## rhombohedral LuInSe₂ (space group R-3m)
DFT (PBEsol) results
Debye characteristic temperature from elastic data: 215.3 K

## triclinic PbAuF₅ (space group P-1)
DFT (PBEsol) results
Debye characteristic temperature from elastic data: 138.9 K

## BaPdAgGa (space group R3m)
DFT (PBEsol) results
Debye characteristic temperature from elastic data: 191.5 K

## hexagonal NbC (space group P6₃/mmc)
PET-MAD-S 1.6 (machine-learned potential) results
Debye characteristic temperature from elastic data: 638.4 K
measured: NbC (Fm-3m): Debye temperature 742 K (from elastic constants, per gram-atom basis, average or preferred value)

## rhombohedral Sc₂InSe (space group R-3m)
DFT (PBEsol) results
Debye characteristic temperature from elastic data: 316.4 K

## CuIr7 (space group Fm-3m)
SevenNet-0 (machine-learned potential) results
Debye characteristic temperature from elastic data: 241.4 K

## monoclinic In₂BP₂As (space group Cm)
MACE-MPA-0 (machine-learned potential) results
Debye characteristic temperature from elastic data: 262.0 K

## Ta4IrMg3 (space group Pmmm)
DFT (PBEsol) results
remark: doubtful: it relaxed to a cell whose proportions differ from the given one's by over 8%
Debye characteristic temperature from elastic data: 275.1 K

## cubic Zr (space group Fm-3m)
DFT (PBEsol) results
Debye characteristic temperature from elastic data: 256.9 K
C11: 147.6 GPa
C12: 54.24 GPa
C13: 85.39 GPa
C33: 116.7 GPa
C44: 49.16 GPa
measured: Zr (hexagonal): Debye temperature 290 K (approximate)

## Mn2Fe2PtNi3 (space group C2/m)
PET-OMat-S (machine-learned potential) results
Debye characteristic temperature from elastic data: 355.2 K

## rhombohedral Cs₂Rb₂HgSb₂ (space group R-3m)
DFT-LDA results
Debye characteristic temperature from elastic data: 100.5 K

## orthorhombic Hf₂ZrNi₄Ge₂Si₂ (space group Immm)
DFT (PBEsol) results
Debye characteristic temperature from elastic data: 471.0 K

## tetragonal Ba₄BiTe₂Br (space group I4/mmm)
r2SCAN meta-GGA results
Debye characteristic temperature from elastic data: 165.6 K

## rhombohedral TlAlF₆ (space group R-3)
HSE06 hybrid DFT results
Debye characteristic temperature from elastic data: 315.2 K

## NbNiSi (space group Imma)
SevenNet-0 (machine-learned potential) results
Debye characteristic temperature from elastic data: 422.6 K

## InGe2Te3 (space group Immm)
DFT (PBEsol) results
Debye characteristic temperature from elastic data: 226.2 K

## monoclinic IrSnSe₄ (space group P2/m)
r2SCAN+D3(BJ) results
Debye characteristic temperature from elastic data: 232.7 K

## orthorhombic ordered Zr₀.₇₅Ti₀.₂₅O₂ (space group Cmmm)
DFT (PBEsol) results
Debye characteristic temperature from elastic data: 634.2 K

## monoclinic InHfZr₂N₄ (space group P2/m)
r2SCAN meta-GGA results
Debye characteristic temperature from elastic data: 539.4 K

## tetragonal Cs₂NiF₄ (space group I4/mmm)
HSE06 hybrid DFT results
Debye characteristic temperature from elastic data: 218.1 K

## Ba3GaAlSn2 (space group Imm2)
DFT (PBEsol) results
Debye characteristic temperature from elastic data: 204.1 K

## Yb2O2Te (space group P-3m1), at 3 GPa
r2SCAN meta-GGA results
Debye characteristic temperature from elastic data: 351.9 K

## tetragonal Ta₅Mo₃ (space group P4/mmm)
DFT (PBEsol) results
remark: doubtful: it relaxed to a cell whose proportions differ from the given one's by over 8%
Debye characteristic temperature from elastic data: 272.6 K

## rhombohedral Ag₂InBiI₆ (space group R3)
r2SCAN meta-GGA results
Debye characteristic temperature from elastic data: 86.09 K

## tetragonal MnIr₇ (space group I4/mmm)
SevenNet-l3i5 (machine-learned potential) results
Debye characteristic temperature from elastic data: 356.0 K

## cubic Al₃S₄ (space group Fd-3m)
MACE-MPA-0 (machine-learned potential) results
Debye characteristic temperature from elastic data: 449.2 K

## rhombohedral LiYbTe₂ (space group R-3m)
DFT (PBEsol) results
Debye characteristic temperature from elastic data: 207.2 K

## Ca3SeO6 (space group R-3)
r2SCAN meta-GGA results
Debye characteristic temperature from elastic data: 551.4 K

## tetragonal ordered Sn₀.₂Si₀.₈ (space group I4₁/amd)
HSE06 hybrid DFT results
Debye characteristic temperature from elastic data: 472.4 K

## Cu5S (space group C2/m)
r2SCAN meta-GGA results
Debye characteristic temperature from elastic data: 272.5 K

## Pb3CdSe4 (space group R-3m)
r2SCAN+rVV10 results
Debye characteristic temperature from elastic data: 194.0 K

## Ba5Sr3Ca2Zn2 (space group I4mm), I4mm order with 53% unlike pairs
PET-OMat-S (machine-learned potential) results
Debye characteristic temperature from elastic data: 134.6 K